crystal & symmetry & case & functional & average electron effective mass [m_e] \\
\hline
Al$_8$P$_7$As & Pmm2 & - & DFT-r2SCAN & 0.32 \\
Al$_6$P$_3$As$_2$Sb & C2 & +1.2% [010]/[001] shear strain & DFT-PBE & 0.28 \\